[r²SCAN+rVV10] (0001)-oriented beta-Si3N4 with surface concentrations of 6.0 NH2/nm2 and 6.0 NH/nm2, reaction N-Ta(NH2)(NMe2)3* + NH3 → N-Ta(NH2)2(NMe2)2* + HNMe2 (co-reactant's ligand exchange; following N-H* + Ta(NMe2)5 → N-Ta(NMe2)4* + HNMe2 and then N-Ta(NMe2)4* + NH3 → N-Ta(NH2)(NMe2)3* + HNMe2; the grafted Ta is bonded to one NH of the surface), 1.50 nm² surface cell: zero-point correction to the activation barrier (from the adsorbed state) = -0.16 eV, zero-point correction to the transition-state energy (relative to the separated reactants) = -0.03 eV, zero-point correction to the adsorption energy before reaction = 0.13 eV, zero-point correction to the reaction energy (from the separated reactants to the separated products) = 0.10 eV
[rev-vdW-DF2] reaction Hf(CH3)Cp2* → Hf(CH3)(Cp)* + (Cp)* on Hf/N-terminated HfN(100): Hf-C distance in the transition state (breaking bond) = 3.34 Å, magnitude of the transition state's imaginary frequency (rigid slab) = 71 cm-1, net Bader charge on the adsorbate in the transition state = -0.69 e, zero-point correction to the forward barrier = -0.13 eV
[r²SCAN+rVV10] TiO2 (anatase, 16 f.u.) with Ti partially replaced by 1 Pb and 2 Ta, energetically preferred among sampled configurations, mechanically free, P1 structure, axes a ≤ b of the anatase parent cell (remark: not checked against measurements; the cell is polar, so this may be a frozen ferroelectric's response; includes local shifts around the defects): ionic polarization from formal charges = 3.7 μC/cm²
[r2SCAN meta-GGA] a-InZnO (In:Zn = 5:1), In atom (bonded to 5 O; to 6 O without the defect; 2.73 Å from the defect) at interstitial H (charge +1; as a hydroxyl; nearest metals In at 2.6 Å, In at 2.7 Å, In at 2.8 Å, In at 2.9 Å and In at 3.0 Å) (remark: not checked against measurements; a learned potential made the glass; without the cell's charged background, about 0.2 eV higher per unit of positive charge; with the core hole its sign may differ): initial-state In 1s binding-energy shift (relative to its element's mean in the defect-free film) = 0.26 eV, initial-state In 1s binding-energy shift (relative to the same atom without the defect) = 0.13 eV
[r²SCAN molecular dynamics] initially bare Ge(100), with buckled dimers (p(2×2)), then modified (added HCl: 4.7 per nm²), recoil ejection of H from the surface, kick along the outward normal to the H atom, which has 1 H-Ge bond to the surface and lies 0.50 Å below the highest atom, 1.28 nm² cell at 0 K (remark: this method missed its lab check on differences between elements' cohesive energies; from the kinematics of one elastic head-on hit from behind, so not a sputtering threshold): minimum He ion energy to give the threshold recoil = 5.12 eV, minimum Ne ion energy to give the threshold recoil = 18.1 eV, minimum Ar ion energy to give the threshold recoil = 34.3 eV, minimum Kr ion energy to give the threshold recoil = 70.0 eV, minimum Xe ion energy to give the threshold recoil = 109 eV, minimum electron energy to give the threshold recoil = 1.51 keV
[rev-vdW-DF2] Al(C2H5)F on Al/Ru-terminated RuAl(110): shortest bond from adsorbate Al to surface Ru = 2.44 Å, shortest bond from adsorbate Al to surface Al = 2.85 Å, shortest bond from adsorbate C to surface Ru = 2.37 Å, Al-C bond length within the adsorbate = 2.19 Å, longest C-H bond length within the adsorbate = 1.11 Å, C-C bond length within the adsorbate = 1.54 Å
[HSE06 hybrid DFT] an O vacancy with added H near the interface of amorphous HfO2 on amorphous InGaZnO4, 6.3 Å into the amorphous InGaZnO4 from interface 1 (remark: one site in one model; one charge is only metastable; the glass itself may hold the carrier; the passivant doesn't stay bonded at the defect; includes a wider rearrangement of the stack; its depth differs with its charge; this method missed its lab check): transition level above valence band of amorphous InGaZnO4 (+3/+2) = 3.04 eV
[HSE06 (partly with r²SCAN force constants) + T-matrix and Boltzmann transport] GaInZnO4 (R3m), B interstitial (B_i), ordered host, 1×10²⁰ defects per cm³ in charge state +3, excluding free-carrier scattering (remark: the same calculation in r2SCAN missed its lab check on dopants that give free carriers; the defect's scattering is probably a little low; the real, disordered material conducts heat much less well): lattice thermal conductivity at 300 K (perpendicular to c) = 16.0 W/(m K), lattice thermal conductivity at 300 K (along c) = 11.0 W/(m K)
[ωB97X-D3(BJ)] the transition state of the gas-phase silylation Ru(acac)2(CO)2 + SiH2Cl2 → Ru(SiHCl2)(acac)(CO)2 + Hacac, singlet path; Hacac: acetylacetone (enol), acac: acetylacetonate: H-O distance (forming bond) = 1.50 Å, H-O Mayer bond order (forming bond) = 0.24
[DD-PBE0 on HSE06 geometries] monoclinic HfO2 (P21/c), La on Hf's site next to interstitial Li, charge +2, spin 1, about C1 symmetry: net spin on all the Hf atoms = -0.06 electrons, net spin on all the La atoms = 0.04 electrons, net spin on all the Li atoms = -0.01 electrons, net spin on all the O atoms = 2.02 electrons
[harmonic transition-state theory on optB88-vdW//rev-vdW-DF2] the reaction Rh(CH2CHCHCH2)(Cp)* → Rh(cyclo[CCHCHCHCH])(CH2CHCHCH2)* + H* on Rh(211) precovered with 7.9 NH per nm², 1.78 nm² cell (remark: the same calculation in rev-vdW-DF2 missed its lab check on clean surfaces' barriers; may be too fast, as any rise to the separated fragments isn't counted): log10 of the forward rate constant in s⁻¹ (200 °C) = 3.7, log10 of the forward rate constant in s⁻¹ (300 °C) = 5.0, log10 of the forward rate constant in s⁻¹ (400 °C) = 6.0, log10 of the reaction probability per collision from the gas (300 °C, if the layer doesn't block it) = -2.9
[r2SCAN meta-GGA] Ni3Si (Pm-3m), Si-site Au (Au_Si), Δμ_i ≤ 0 and vacancy E_f ≥ 0 as the only bounds on the rich limits, no limits from other compounds (remark: not checked against measurements): solution energy (Ni-rich, Au from bulk Au) = 1.37 eV, solution energy (Si-rich, Au from bulk Au) = 3.11 eV